Calculated properties

With r²SCAN, we obtain for orthorhombic CdPd2F6 (P21212, orthorhombic) an atomic volume of 14.0 Å^3/atom.